PBEsol predicts that rock-salt RbBr (space group Fm-3m) (-3% uniaxial strain along [001]) has a mh* (harmonic average over directions) of 1.220 m_e, an energy relative to the unstrained structure of 4.265 meV per atom and a uniaxial stress (+ tensile, − compressive) of -1.207 GPa.

PBE gives the scandium gallium aluminum nitride ScGaAl₂N₄ (space group Pm) (+3% isotropic strain within the (010) plane) (remark: doubtful) a mh* (harmonic average over directions) of 1.319 m_e.